Computed values

Compound & Symmetry & Case & Theory & Remark & Result \\
\hline
3C-SiC (F-43m) with In on 6.25% of the C sites (3.0×10²¹ cm⁻³) & - & periodic array of neutral dopants, at the undoped r2SCAN lattice, no spin-orbit coupling & TASK on r²SCAN geometries & not checked against measurements; one dopant per cell can't show mixed charge states & number of free carriers per dopant in the host's bands 0.00 \\
reaction Rh(acac)(CO)2* + H* → Rh(CO)2* + Hacac* on Rh(211) & - & Hacac: acetylacetone (enol), acac: acetylacetonate & RPBE//rev-vdW-DF2 & - & activation barrier from the separately adsorbed reactants 0.72 eV \\
reaction Ni(iPr-dad)2* → Ni(CH3CH(CH3)NCHCNCH(CH3)CH3)(iPr-dad)* + H* on Si-terminated NiSi2(111) & - & iPr-dad: 1,4-diisopropyl-1,4-diazabutadiene & optB88-vdW//rev-vdW-DF2 & the same calculation in rev-vdW-DF2 missed its lab check & activation barrier from the adsorbed reactant 1.31 eV; energy of the transition state relative to the gas-phase reactant -0.18 eV \\
fluorinated monoclinic HfO2(-111), with 18.3 F per nm² & - & C atom (bonded to O and 2 C; one of 2 alike) of intact adsorbed acetylacetone (enol), coverage 0.76 per nm² & r²SCAN ΔSCF on r²SCAN+rVV10 geometries & not checked against measurements; the surface is metastable, as it has a lower form; a bond of the surface opens & core-level C 1s binding-energy shift (relative to C bonded to O and 2 C in gaseous Hacac, 1.25, 1.43 and 1.50 Å from its heavy neighbours) 1.97 eV; initial-state part of the C 1s shift (relative to C bonded to O and 2 C in gaseous Hacac, 1.25, 1.43 and 1.50 Å from its heavy neighbours) 3.25 eV; final-state (screening) part of the C 1s shift (relative to C bonded to O and 2 C in gaseous Hacac, 1.25, 1.43 and 1.50 Å from its heavy neighbours) -1.28 eV \\
gas-phase reaction W(C2H4)(CO)5 → W(CO)5 + C2H4 & - & - & CCSD(T)//PBE0-D3(BJ) & - & bond dissociation enthalpy at 298 K 140.7 kJ/mol \\
O vacancy near the interface of Al2O3 on cation-terminated In0.5Ga0.5As(001) & - & 5.8 Å into the amorphous Al2O3 from interface 2, the lower cation-terminated (001) face of In0.5Ga0.5As against Al2O3, at a site bonded to 3 Al & HSE06 & one site in one model; one charge is only metastable; a nearby site is lower; a lower state of another sort isn't counted; not converged with the cell's size; a lower structure may be missing; this method missed its lab check & transition level above valence band of In0.5Ga0.5As (+2/+1) 0.56 eV; transition level below conduction band of In0.5Ga0.5As (+2/+1) -0.04 eV; transition level above valence band of amorphous Al2O3 (+2/+1) 2.74 eV; transition level below conduction band of amorphous Al2O3 (+2/+1) 2.70 eV \\
gas-phase reaction AlH2F → AlHF + H & - & - & a collision-limit estimate on CCSD(T)//PBE0-D3(BJ) & not checked against measurements & log10 of an upper bound on the high-pressure rate constant in s⁻¹ (200 °C) -22.4; log10 of an upper bound on the high-pressure rate constant in s⁻¹ (300 °C) -15.5; log10 of an upper bound on the high-pressure rate constant in s⁻¹ (400 °C) -10.7 \\
the reaction SiF2I* → SiFI* + F* on Si-terminated NbSi2(10-12) & - & - & RPBE//rev-vdW-DF2 & not checked against measurements & reaction energy (each species adsorbed separately) 0.39 eV \\
gas-phase dissociation RuCpMe⁺ → RuCp⁺ + CH3 & - & - & ωB97M-V//ωB97X-D3(BJ) & not checked against measurements & dissociation energy at 0 K 1.71 eV \\
isolated neutral F–Ta diatomic system & - & lowest state found, E(AB) − E(A) − E(B) & scalar-relativistic ωB97M-V & not checked against measurements; lacks spin-orbit coupling, which matters here & interaction energy (0.8 Å apart) 162.8 eV; interaction energy (0.9 Å apart) 94.34 eV; interaction energy (1 Å apart) 54.55 eV; interaction energy (1.1 Å apart) 30.47 eV; interaction energy (1.2 Å apart) 15.41 eV; interaction energy (1.3 Å apart) 5.967 eV \\
β-Si3N4(0001) with 6.0 OH/nm² and 6.0 NH/nm² & - & tricarbonyl(1,3-cyclohexadiene)ruthenium adsorbed, in-plane cell area 1.50 nm² & optB88-vdW//r²SCAN+rVV10 & not checked against measurements; the slab has a lower form & molecular adsorption energy (negative if bound) -0.77 eV \\
isolated neutral Be–P diatomic system & - & lowest-energy state found, classical scattering from the repulsive branch, as a function of c.m. collision energy & scalar-relativistic CCSD(T) & not checked against measurements & momentum-transfer cross section (at 100 eV) 1.63 Å²; momentum-transfer cross section (at 300 eV) 0.774 Å²; momentum-transfer cross section (at 1000 eV) 0.300 Å²; momentum-transfer cross section (at 3000 eV) 0.0970 Å² \\
isolated slab with 8 metal-atom layers built from bulk ferroelectric Pca21 Hf0.5Zr0.5O2 in the (011) orientation & - & c-axis polarization, plane-by-plane Hf/Zr alternation, top and bottom each with 3 NH in place of O per 37 Å² cell & r²SCAN+rVV10 & not checked against measurements; it may have no barrier to the lower form; only metastable & effective coordination number in cation layer 1 (counted from the polarization's positive face) 5.6; effective coordination number in cation layer 2 (counted from the polarization's positive face) 6.5; effective coordination number in cation layer 3 (counted from the polarization's positive face) 6.6; effective coordination number in cation layer 4 (counted from the polarization's positive face) 6.3; effective coordination number in cation layer 5 (counted from the polarization's positive face) 6.4; effective coordination number in cation layer 6 (counted from the polarization's positive face) 6.5 \\
reaction Mo((CH3)3CN)2(NH3)* → Mo((CH3)3CN)(NH3)* + (CH3)3CN* on Mo/N-terminated β-Mo2N(001) & - & - & RPBE//rev-vdW-DF2 & this method puts whole depositions too far uphill; the program warned about an electronic state & reaction energy (each species adsorbed separately) 0.77 eV \\
C-type Y2O3 & - & zirconium on the yttrium site (Zr_{Y}), charge +1, on the Y site with 6 O at 2.25 to 2.33 Å, atom: Y with 6 O at 2.25 to 2.37 Å, 3.5 Å from the defect & r²SCAN ΔSCF & such values missed their lab check, which had only other elements & core-level Y 3d binding-energy shift (relative to the same site in the perfect crystal) 0.36 eV; core-level Y 3d binding-energy shift (relative to the mean over Y's sites in the perfect crystal) 0.44 eV; initial-state part of the Y 3d shift (relative to the same site in the perfect crystal) 0.36 eV; final-state (screening) part of the Y 3d shift (relative to the same site in the perfect crystal) 0.00 eV \\
monoclinic (P21/c) ZrO2 with Al on 12.5% of the cation sites and compensating vacancies on 3.12% of the O sites, with the dopants filling adjacent cation planes in turn, normal to the polar phase's b axis & - & stress-free, Zr28Al4O62 cell & r²SCAN+rVV10 & the monoclinic phase is strongly distorted & mean static permittivity (at fixed strain) 18.4; lowest principal static permittivity (at fixed strain) 15.9; middle principal static permittivity (at fixed strain) 18.6; highest principal static permittivity (at fixed strain) 20.6 \\
CH3C(O)NCH2* + O* -> CH3C(O)NCH* + OH* on Co (0001) & - & - & harmonic transition-state theory on rev-vdW-DF2 & this method missed its lab check on barriers & log10 of the forward rate constant in s⁻¹ (200 °C, per site at unit coverages) 2.8; log10 of the forward rate constant in s⁻¹ (300 °C, per site at unit coverages) 4.6; log10 of the forward rate constant in s⁻¹ (400 °C, per site at unit coverages) 5.9; log10 of the backward rate constant in s⁻¹ (300 °C, per site at unit coverages) 6.0 \\
(101) surface of α-cristobalite SiO2 with 4.9 Q³ silanols per nm² & - & reaction O-SiHCl2* + H → O-SiCl2* + H2 (hydrogen abstraction by a radical; following O-H* + SiHCl3 → O-SiHCl2* + HCl; the grafted Si is bonded to one O of the surface), A_cell = 1.63 nm² & HSE06-D3(BJ)//r²SCAN+rVV10 & not checked against measurements; no other adsorption site was searched & adsorption energy before reaction (negative if bound) -0.01 eV \\
tetragonal (P42/nmc) Hf0.5Zr0.5O2 doped with 37.5 at.% Ce (cation basis) & - & fully relaxed, single Ce12Hf10Zr10O64 SQS & LDA & not checked against measurements; the tetragonal cell is distorted, and is tetragonal only on average & mean optical permittivity 6.39 \\
Cl-loss channel forming MoF2Cl2⁻ in DEA to gaseous MoF2Cl3 & - & - & r²SCAN-D4//ωB97X-D3(BJ) & not checked against measurements & thermochemical threshold energy at 0 K 0.26 eV \\
an interstitial O2 molecule in amorphous In-Zn oxide (In:Zn = 5:1) & - & at a site beside a void where it rests at charge 0 as a triplet O2 molecule, with O bonded to In at 2.37 Å, In at 2.44 Å, and O bonded to no metal, Fermi level at the conduction band minimum, against O2 gas & HSE06 & a learned potential made the glass; not checked against measurements, and a related check on crystals missed; without dispersion; one site in one model; includes a lasting rearrangement of the glass & formation energy (charge -1) 0.84 eV \\
a-InGaZnO4 at a low density of 4.75 g/cm³ & - & nearest metal to an H on metal at an O vacancy holding one H (charge +1) & LAK ΔSCF on r²SCAN geometries & not checked against measurements; a learned potential made the glass; without the cell's charged background, about 0.2 eV higher per unit of positive charge & core-level Zn 2p binding-energy shift (relative to its element's mean in the defect-free film, mean over 4 sites where that is Zn) 0.29 eV; core-level Zn 2p binding-energy shift (relative to its element's mean in the defect-free film, lowest of 4 sites where that is Zn) -0.03 eV; core-level Zn 2p binding-energy shift (relative to its element's mean in the defect-free film, highest of 4 sites where that is Zn) 0.61 eV \\
gas-phase dissociation Hf(NMe2)(OH)2⁺ → Hf(NMe2)(OH)⁺ + OH & - & - & ωB97M-V//ωB97X-D3(BJ) & not checked against measurements & dissociation energy at 0 K 5.65 eV \\
an isolated pair of neutral B and Xe atoms & - & lowest electronic state found, head-on collision, by centre-of-mass energy & scalar-relativistic r²SCAN & not checked against measurements & distance of closest approach (at 1000 eV) 0.414 Å; distance of closest approach (at 3000 eV) 0.2591 Å \\
isolated slab with 8 metal-atom layers built from bulk ferroelectric Pca21 ZrO2 in the (110) orientation & - & polar along c, each face carrying 1 × 2 F in place of 1 O per 37 Å² & r²SCAN+rVV10 & not checked against measurements; the k-mesh can miss a band edge & ionisation energy (mean of both faces) 8.14 eV; electron affinity (mean of both faces) 3.77 eV; theoretical band gap (counting any surface states) 4.3 eV \\
the reaction SiI3CH3* → SiI2CH3* + I* on Cu(111) & - & - & RPBE//rev-vdW-DF2 & - & energy of the transition state relative to the gas-phase reactant 0.82 eV \\
the reaction CH3C(CH2)NC(CH2)N* → CH3CCH2* + CH2C(N)N* on Ni/Si-terminated NiSi(111) & - & - & optB88-vdW//rev-vdW-DF2 & the same calculation in rev-vdW-DF2 missed its lab check & activation barrier from the adsorbed reactant 1.29 eV \\
SiC & F-43m & Bi on Si's site at the antiphase boundary on (110), after sliding sideways from the ideal structure, charge +1 & r²SCAN & - & distance from Bi to its nearest atom (on the site nearest the fault plane) 2.132 Å; distance from Bi to its nearest atom (far from the fault) 2.139 Å \\
dissociative ionization of gaseous TaFCl2 into TaFCl + Cl⁺ + 2 e⁻ by electron impact & - & - & B2GP-PLYP-D3(BJ)//ωB97X-D3(BJ) & not checked against measurements; a ground state's spin is unsure & thermochemical threshold energy at 0 K 17.80 eV \\
Ge & - & bismuth substitutional (Bi_{Ge}), defect charge of +1 & PBEsol (partly with r²SCAN force constants) + T-matrix & not checked against measurements; the host's gap nearly or wholly closes in this functional & resonant phonon-scattering frequency 1.5 THz \\
gas-phase dissociative ionization e⁻ + GaCl3(NHMe2) → GaCl2(NHMe2) + Cl⁺ + 2 e⁻ & - & - & B2GP-PLYP-D3(BJ)//ωB97X-D3(BJ) & not checked against measurements & thermochemical threshold energy at 0 K 17.44 eV \\
theta-Al2O3 & - & oxygen monovacancy (V_{O}), charge +1, spin 1/2, on the O site with 3 Al at a mean 1.83 Å, about Cs symmetry, nucleus: O with 3 Al at 1.75 to 1.89 Å, 3.18 Å from the atom with the most spin, mean of 2 alike & HSE06 & this charge is never the stable one & net p spin on the atom (in its PAW sphere) 0.010 electrons \\